DFT results

Calculations on a Cl atom (in Cl3OW; bonded to W, and to Ru of the surface) of reacted WOCl4 (split into Cl3OW (on Ru) and Cl (on Ru)) on adsorbate-free Ru(0001) (adsorbed at a surface density of 0.99 × 10¹⁴ per cm²) with RPBE ΔSCF on r2SCAN+rVV10 geometries (remark: not checked against measurements; other products may be lower) yield a Cl 2p3/2 binding energy shift relative to Cl bonded to W in gas-phase WOCl$_4$ (work function of the adsorbate-free surface added) of -1.90 eV.
With ωB97M-V without VV10//ωB97X-D3(BJ), we obtain for gaseous 1,3-C4F6 (name: hexafluoro-1,3-butadiene) a total dipole moment of 0.91 D and a mean electronic polarisability at zero frequency of 8.26 Å^3.
Calculations on an In monomer on bare InP(110) with HSE06//r2SCAN+rVV10 (remark: the same calculation in r2SCAN+rVV10 missed its lab check on barriers) yield a lowest-barrier direction's hop activation energy of 0.179 eV and a surface migration energy by the hopping mechanism, second easiest direction of 0.448 eV.
With GGA-PBEsol, we obtain for wz-ZnO with a cation-site Ca concentration of 25% ((0001) film, -1% biaxial strain, one Zn$_{36}$Ca$_{12}$O$_{48}$ SQS, single-domain) (remark: not checked against measurements) a piezoelectric coefficient e$_{33}$ of 1.48 C m⁻², a piezoelectric coefficient e$_{31}$ of -0.65 C m⁻², a piezoelectric coefficient e$_{15}$ of -0.47 C m⁻² and an effective piezoelectric stress coefficient e$_{31}$,f of a clamped film of -1.63 C m⁻².
Calculations on the gas-phase reaction MoCl2(OiPr)3 → MoCl2(OiPr)2 + OiPr with ωB97M-V//PBE0-D3(BJ) (remark: not checked against measurements) yield a bond-breaking enthalpy at 298 K of 262.0 kJ/mol, a ΔG$_r$ at 298 K and 1 bar of 202 kJ/mol, a ΔG$_r$ at 500 K and 1 bar of 160 kJ/mol and a ΔG$_r$ at 700 K and 1 bar of 119 kJ/mol.
With r2SCAN+rVV10 with PBEsol's Born charges and ε∞, we obtain for CaTiO$_3$ (perovskite, 8 f.u.) with Ca-for-Ti substitution (×1) and O vacancy (×1) (stress-free P1 cell, most stable ordering found, pseudocubic frame with a ≤ b ≤ c, single-domain state at 0 K, strain held fixed) (remark: this method missed its lab check; the cell is polar, so this may be a frozen ferroelectric's response; r2SCAN+rVV10 overestimates undoped CaTiO3's permittivity) an effective k value along a over ±1 MV/cm of 125, a ΔP$_a$ at E = 1 MV/cm (stiffer polarity) of 8.78 μC cm⁻², a volumetric energy density on charging to 1 MV cm⁻¹ in the dielectrically stiffer sense along a of 3.86 J/cm³, an a-axis polarisation induced by a field of 1 MV/cm in the more polarisable sense of 13.18 μC cm⁻² and a dielectric energy density under 1 MV/cm applied in the more polarizable sense along a of 6.57 J/cm³.
Calculations on COH adsorbed on Mo(111) with optB88-vdW//rev-vdW-DF2 (remark: the same calculation in rev-vdW-DF2 missed its lab check) yield a formation energy referenced to gas-phase CH$_4$, H$_2$O and H$_2$ of 1.14 eV.
Calculations on the etch step (*O)SiF3 + PF5(g) → *OPF4 + SiF4(g) (PF5 breaking the last Si-O back bond; once the site has reacted with 2 HF) on amorphous SiO2 with 4.1 OH per nm² (at the Si that starts bonded to F at 1.56, F at 1.57, F at 1.57 and O at 1.60 Å, whose 1.60 Å bond breaks, 1.45 nm² cell) with r2SCAN+rVV10 (remark: one patch of a glass that a learned potential made; one site of one small amorphous model; the surface is metastable, as it has a lower form) yield an energy of the highest occupied state of the initial slab, referenced to vacuum of -8.19 eV, a vacuum-referenced lowest unoccupied eigenvalue of the slab prior to the step of -1.76 eV and a dipole change Δμ per cell along the outward surface normal (TS minus starting surface) of -0.14 e Å.
With PBEsol on rescaled r2SCAN geometries, we obtain for the Ti-N pair (Ti on Cu's site and interstitial N) in Cu [Fm-3m] (108-site supercell) (remark: not checked against measurements) a maximum binding energy among the configurations examined (attraction positive) of 1.411 eV.
Calculations on gaseous CBr⁺ (singlet, cation of: bromomethylidyne radical) with ωB97X-D3(BJ) yield a zero-point energy E$_{ZP}$ of 0.064 eV and a harmonic frequency ω$_e$ of 1027 cm^-1.
With r2SCAN+rVV10, we obtain for a vacuum-separated HfO$_2$ ($\bar{1}$11) slab containing 5 cation layers and constructed from the monoclinic structure (space group P21/c) (biaxial strain ε = -3%, bare surfaces) (remark: not checked against measurements) a cation layer 1–2 spacing (surface layer = 1, avg. of both sides) of 3.231 Å and a cation layer 2–3 spacing (surface layer = 1, avg. of both sides) of 3.233 Å.
With HSE06 on r2SCAN geometries, we obtain for an O atom (bonded to 1 In, 1 Ga and 1 Zn; 2.94 Å from the defect) at an O vacancy holding one H (charge +1; as H on metal; the missing O was bonded to 2 In, 1 Ga and 1 Zn; nearest metals Ga at 1.7 Å, In at 2.4 Å, Zn at 2.6 Å, In at 2.8 Å and Zn at 3.2 Å) in a-InGaZnO$_4$ (remark: such values missed their lab check; a learned potential made the glass) a ¹⁷O quadrupolar coupling constant C_Q of 6.01 MHz.
With optB88-vdW//rev-vdW-DF2, we obtain for the reaction (CH3)3CNH2* → CH3C(CH2)(CH3)NH2* + H* on Ni(111) (remark: the same calculation in rev-vdW-DF2 missed its lab check) an activation energy from the adsorbed reactant of 0.89 eV and an E$_{TS}$ relative to the gas-phase reactant of -0.44 eV.
With r2SCAN+rVV10, we obtain for monoclinic (P21/c) HfO2 with Lu on 3.12% of the cation sites and Nb on 3.12% of the cation sites (stress-free, one quasi-random Hf30LuNbO64 cell) an average Z*$_{Born}$(Lu) of 3.85 e, an average Z*$_{Born}$(Hf) of 5.15 e, an average Z*$_{Born}$(Nb) of 6.12 e and an average Z*$_{Born}$(O) of -2.57 e.
With r2SCAN on r2SCAN+rVV10 geometries, we obtain for an isolated slab with 8 metal-atom layers built from bulk P42/nmc Hf$_{0.5}$Zr$_{0.5}$O$_2$ in the (112) orientation (indexed using lattice parameters 3.6, 3.6 and 5.2 Å, alternating planes of hafnium and zirconium, uptake of 2 H$_2$O per 37 Å² cell on each face) (remark: not checked against measurements) a total energy of the corresponding bulk phase relative to the bulk m-phase (P21/c) of 114.1 meV per cation.
With DFT-LDA, we obtain for brookite TiO2 with 2 Bi for Ti and 1 O vacancy in 16 formula units (lowest arrangement found, stress-free) (remark: the same calculation in r2SCAN+rVV10 missed its lab check; the rutile cell can't hold a distortion that may lower it; these methods wrongly put other TiO2 phases below rutile; the brookite cell's phonons weren't tested) a ΔE$_{tot}$ w.r.t. the rutile-type phase of -58.7 meV per formula unit.